Calculated properties

PET-MAD-S 1.6 (machine-learned potential) run on Pb₇S₅Se₂ (C2/m, monoclinic), (001) plane strained biaxially by -1.5% finished: volume = 27 Å³/atom
PBEsol run on NbPtCo₂ (Amm2, orthorhombic) finished: density of states within about 0.2 eV of the Fermi level = 0.574 states/eV per atom, spin polarisation near the Fermi level = -37.44 %, largest spin moment on one atom = 0.598 μB
PBEsol+DMFT run on Mn₄CoPtNi₄ (P4/m, tetragonal), (001) plane strained biaxially by +3% (remark: not the ground state) finished: largest lasting moment of a d shell in the paramagnet = 3.485 μB, largest instantaneous moment of a d shell = 3.658 μB
r2SCAN+rVV10 run on Sn₃Zr₂SSe₉ (P3m1, trigonal) finished: calculated smallest direct gap = 1.147 eV
AM05 run on ZnInPTe (R3m, rhombohedral), cell parameters taken from ZnInPSe finished: calculated smallest direct gap = 0.974 eV
HSE06 run on K₂CdSnI₆ (R3, rhombohedral), (0001) plane strained biaxially by +2% finished: electron effective mass = 0.35 m_e
MEAM (force field) run on Fe3Co2Ni7 (C2), +2% biaxial strain in the (001) plane finished: energy relative to the unstrained cell = 9.678 meV/atom, mean in-plane stress, positive in tension = 6.546 GPa
r2SCAN+rVV10 run on C₁₂Cl₈N₄S₂ (C2/m, monoclinic), P = 1 GPa finished: volume = 15 Å³/atom
MACE-MPA-0 (machine-learned potential) run on LiHfRhGe (F-43m) finished: formation energy = -0.7 eV/atom
PBEsol run on Na₃InCl₆ (R3, rhombohedral), P = 1 GPa finished: volume = 24 Å³/atom
r2SCAN run on Ti8CdCu3 (C2/m) finished: lattice constant a = 8.370 Å, lattice constant b = 8.351 Å, lattice constant c = 5.882 Å, density = 5.926 g/cm³, mean distance to the nearest neighbour = 2.730 Å, β of the conventional cell = 110.7 °
PET-OMat-S (machine-learned potential) run on Co₅Ni₄ (I4/mmm, tetragonal), +2.25% [001]/[110] shear strain finished: energy relative to the unstrained cell = 2.343 meV/atom, shear stress = 3.113 GPa
HSE06 run on Ti₂Rh₂Co₂ZnAl (Pmmm, orthorhombic) finished: density of states within about 0.4 eV of the Fermi level = 0.426 states/eV per atom
r2SCAN run on Co₂Pt₇ (P-31m, trigonal) finished: magnetic moment = 0.8 μB/atom
PET-OMat-S (machine-learned potential) run on MgCdHg₄S₆ (Cm, monoclinic), +1.6% uniaxial deformation along [100], cell otherwise fixed finished: energy relative to the unstrained cell = 1.520 meV/atom, uniaxial stress, positive in tension = 1.162 GPa
HISS run on PbGe₃SSe₃ (Cm, monoclinic) finished: volume = 25 Å³/atom
LDA+U run on elpasolite Cs₂KGaF₆ finished: calculated smallest direct gap = 6.097 eV
HSE06 run on As₂STe₂ (R-3m, rhombohedral), cell parameters taken from Sc₂STe₂ finished: calculated band gap = 1.0 eV
PBEsol run on Pd₄Cu₅ (C2/m, monoclinic) finished: reflectance at 589 nm = 64.32 %, refractive index at 589 nm = 2.057, extinction coefficient at 589 nm = 3.704, refractive index at 193 nm = 0.962, extinction coefficient at 193 nm = 1.603
SevenNet-0 (machine-learned potential) run on PbCu3O4 (Pc) (remark: doubtful: it relaxed to a cell whose proportions differ from the given one's by over 8%; without LO-TO splitting) finished: highest zone-center phonon = 410 cm-1
r2SCAN run on Tl₂BaPtO₄ (I-4m2, tetragonal) finished: density = 9.443 g/cm³, mean distance to the nearest neighbour = 2.255 Å, lattice constant a = 6.406 Å, lattice constant c = 6.901 Å, mean distance from the Tl site to its first shell of neighbours = 2.771 Å
SevenNet-l3i5 (machine-learned potential) run on vanadium disulfide (VS₂) (R3m, rhombohedral) (remark: doubtful: it includes the strain energy of another functional's geometry) finished: formation energy = -0.8 eV/atom
HSE06 run on Ag3Cd2AsO6 (C2/m), +2.4% shear strain between [010] and [100] finished: calculated smallest direct gap = 1.428 eV, energy relative to the unstrained cell = 1.098 meV/atom, shear stress = 1.036 GPa
PET-MAD-S 1.6 (machine-learned potential) run on Hg₂PoTe (P4/mmm, tetragonal) (remark: without LO-TO splitting) finished: highest zone-center phonon = 112 cm-1
MACE-MPA-0 (machine-learned potential) run on BeHgMgS3 (Imm2) finished: shear modulus (Hill average) = 22.43 GPa, Young's modulus (Hill average) = 59.83 GPa, Poisson's ratio (Hill average) = 0.334, longitudinal speed of sound in a polycrystal = 4.558 km/s, transverse speed of sound in a polycrystal = 2.276 km/s, elastic Debye temperature = 275.1 K
SCAN+rVV10 run on SnWS₂Se₂ (Pm, monoclinic), P = 4 GPa finished: density of states within about 0.2 eV of the Fermi level = 0.226 states/eV per atom
vdW-DF run on CuAs2O6 (P-1) finished: magnetic moment = 0.1 μB/atom
optPBE-vdW run on Ni₂Fe (P2/m, monoclinic), +1.8% [010]/[001] shear strain finished: density of states within about 0.2 eV of the Fermi level = 0.912 states/eV per atom, spin polarisation near the Fermi level = -62.47 %, largest spin moment on one atom = 2.571 μB
MACE-MPA-0 (machine-learned potential) run on Ti₂ZrCo₃ (P4/mmm, tetragonal) finished: lowest optical phonon at the zone centre (negative if imaginary) = 70.72 cm⁻¹
HSE06 run on CaPdAgSi₂ (I-4m2, tetragonal) finished: calculated band gap = 0.0 eV
WC run on ordered Ge₀.₅Si₀.₅O₂ (C222₁, orthorhombic), (010) plane strained biaxially by +0.5% finished: calculated smallest direct gap = 4.415 eV
HSE06 run on TiFe2Si3 (Cmmm) (remark: doubtful: it includes the strain energy of another functional's geometry) finished: formation energy = 0.1 eV/atom